Crystal; Symmetry; System; Theory; Result
Ti4WC4N; R-3m; -; r²SCAN; "cell length a 3.048 Å; unit cell dimension c 37.40 Å"
NaAuI4O12; P1, triclinic; germanium at the iodine position (Ge_I) (site 2 of 4), 1 of 8 replaced; HSE06; "cell length a 5.634 Å; b-axis lattice constant 6.880 Å; unit cell dimension c 8.216 Å; average nearest-neighbor distance at the 3-coordinate dopant site 1.746 Å; relative change in mean atomic volume -1.931 %"
MnCoPdNi; P42/mmc, tetragonal; -; PBEsol; "cell length a 3.611 Å; unit cell dimension c 7.345 Å"
Sc7AlN8; R-3m; -; r²SCAN; "cell length a 3.146 Å; unit cell dimension c 61.52 Å"
Ru2Ni5Ge2Si2; P3m1, trigonal; manganese at the nickel position (Mn_Ni) (next to 1 Ge, 3 Ni, 6 Ru and 4 Si), 1 of 15 replaced; r²SCAN; "cell length a 3.957 Å; unit cell dimension c 10.13 Å; average nearest-neighbor distance at the 14-coordinate dopant site 2.665 Å; relative change in mean atomic volume 0.929 %"
TiTa5Al2C4; P3m1, trigonal; gallium at the aluminum position (Ga_Al) (next to 6 Al and 6 Ta), 1 of 8 replaced; r²SCAN; "cell length a 3.099 Å; unit cell dimension c 18.96 Å; average nearest-neighbor distance at the 12-coordinate dopant site 2.971 Å; relative change in mean atomic volume -0.075 %"
Zr7Te; Fm-3m; P substituting for Te, 1 in 4; r²SCAN; "cell length a 8.930 Å; average nearest-neighbor distance at the 12-coordinate dopant site 3.074 Å; relative change in mean atomic volume -1.524 %"
YbCu2; P63/mmc, hexagonal; gold at the copper position (Au_Cu) (site 2 of 2), dopant: Au, 4.17%; r²SCAN; "cell length a 5.193 Å; unit cell dimension c 8.447 Å; average nearest-neighbor distance at the 6-coordinate dopant site 2.675 Å; relative change in mean atomic volume 1.254 %"